DFT results

1. Ga3PAs2 (Imm2), (100) surface, 7.9 Å film: PBEsol surface energy σ 0.7 J m-2